DFT results

Be3 Rh1 (I4/mmm)
functional: DFT-r2SCAN
magnetic moment: 0.00 Bohr magnetons per atom

F2 H1 K1 Mg1 (P-3m1)
functional: r2SCAN+rVV10
magnetic moment: 0.00 Bohr magnetons per atom